DFT results

| Crystal | Symmetry | Case | Functional | Remark | Quadrupole coupling eQVzz/h of ⁶⁹Ga [MHz] | Net spin on the atom (in its Voronoi cell) [electrons] |
|---|---|---|---|---|---|---|
| gallium(III) nitride | - | K_Ga defect, charge -1, spin 1/2, about Cs symmetry, nucleus: Ga with 4 N at 1.93 to 1.94 Å, 1.94 Å from the atom with the most spin, mean of 2 alike | DD-PBE0 on HSE06 geometries | - | 16.5 | -0.007 |
| monoclinic gallia | - | F_O–Zn_Ga, charge +1, spin 1/2, on the Ga site with 4 O at a mean 1.84 Å and the O site with 3 Ga at a mean 1.91 Å, about C1 symmetry, nucleus: Ga with 4 O at 1.82 to 1.88 Å, 3.28 Å from the atom with the most spin | PBEsol on HSE06 geometries | - | 20.6 | -0.001 |
| alpha-aluminium oxide | R-3c | Ga_Al–Vac_O, charge +1, spin 1/2, about C1 symmetry, nucleus: Ga with 5 O at 1.90 to 2.06 Å, part of the defect and with the most spin | r2SCAN on HSE06 geometries | this charge is never the stable one | 19.2 | 0.320 |